DFT results

At the DFT-r2SCAN level, the Se_N substitutional at a three-Ga-backed N dangling-bond site near a Si3N4/polar-face GaN interface (1.1 Å into the GaN from interface 2, the N face, (000-1), of GaN against Si3N4) (remark: one site in one model; not checked against measurements) shows a passivation reaction energy (negative if exothermic) exchanging atoms with trigonal Se and N2 molecules (Fermi level at mid-gap of GaN) of -0.98 eV.